DFT results

Crystal, Case, Theory, Distance from the Hf solute to the nearest Mo atom [Å], Bader charge of solute Hf [e], Hafnium solute atomic volume from Voronoi analysis [Å³]
Hf at the Σ13 (510)[001] symmetric tilt grain boundary in bcc Mo, "most stable site, one solute atom per 0.76 nm²", DFT (r2SCAN), 2.99, 1.35, 20.0